First-principles data

When GaAl2As2Sb (Imm2) (+3.6% biaxial strain in the (010) plane) is calculated with PBEsol, the frequency of the lowest Γ-point optical mode (negative values denote imaginary frequencies) is 70.17 1/cm, the κ_l,avg (300 K) is 22.83 W/m·K and the average κ_L at room temperature (isotopically pure) is 23.14 W/m·K. When orthorhombic CaNiPt₂Al₂ (Cmmm, No. 65) is calculated with PBEsol, the incompressibility is 137 GPa.